Sr4Al5Ga in Amm2 was studied in PET-OMAD-S (machine-learned potential), where its formation energy equals -0.25 eV/atom.
A 2D slab of AsClTe in P6_3mc, hexagonal (1 monolayer) was studied in rVV10, where its formation energy equals -0.31 eV/atom.
C6NbSc3Ta2 in C2/m, monoclinic was studied in SevenNet-l3i5 (machine-learned potential), where its formation energy equals -0.71 eV/atom.
GeLa4Mg3 in P4/mmm, tetragonal was studied in PET-MAD-S 1.6 (machine-learned potential), where its formation energy equals -0.33 eV/atom.
Co15Mo3NbPt3Ta2 in P1, triclinic was studied in PET-OMat-S (machine-learned potential), where its formation energy equals -0.20 eV/atom.
Hg8SeTe7 in P-42m was studied in DFT-LDA (remark: doubtful: it includes the strain energy of another functional's geometry), where its formation energy equals -0.15 eV/atom.
tantalum diarsenide (TaAs2) in I4/mmm, tetragonal was studied in GGA-PBEsol, where its formation energy equals -0.32 eV/atom.
SrMoO4 in Cmcm was studied in HSE, where its formation energy equals -2.53 eV/atom. Experimentally, SrMoO4 (I41/a) has a formation enthalpy of -369.8 kcal/mol (298 K).
Within AM05, BGa2InP4 in Pm, monoclinic (remark: doubtful: it includes the strain energy of another functional's geometry) is found to have a formation energy of -0.19 eV/atom.
KSrRhH6 in F-43m was studied in r²SCAN, where its formation energy equals -0.57 eV/atom.
CaO6TeZn2 in R3, rhombohedral was studied in HSE, where its formation energy equals -1.73 eV/atom.
Within LDA+SOC, CdPSSe2 in C2/m, monoclinic (remark: doubtful: it includes the strain energy of another functional's geometry) is found to have a formation energy of -0.34 eV/atom.
Ba2S3Se2Si in Cm, monoclinic was studied in AM05 (remark: doubtful: it includes the strain energy of another functional's geometry), where its formation energy equals -1.30 eV/atom.
Within PET-OMAD-S (machine-learned potential), GeRu2Si in P2_1, monoclinic is found to have a formation energy of -0.51 eV/atom.
VB3 in C2/m was studied in HSE (remark: doubtful: it includes the strain energy of another functional's geometry), where its formation energy equals -0.58 eV/atom.
Within r2SCAN+rVV10, AsCu2SSe2 in Cmc2_1, orthorhombic (remark: doubtful: it includes the strain energy of another functional's geometry) is found to have a formation energy of -0.19 eV/atom.